DFT results

W diffusion along the coincidence interface of Ru(0001) with Ta-terminated WC-type TaN(0001), matched at 16:13 surface cells, rotated by 13.9°, TaN strained by 2.2% and 2.2% by DFT-PBEsol (remark: the same calculation in r2SCAN missed its lab check; an idealized interface; metastable, as the host can rebuild around the defect) => ΔE(W_Ru–V_Ru) vs. the lowest-energy W configuration there 1.54 eV